compound, symmetry, functional, remark, excess enthalpy over a mechanical mixture of Pm-3m PdAl and Pm-3m PdGa [meV atom⁻¹]
Pd4AlGa3, Im-3m, MS-PBEl, doubtful, 4.128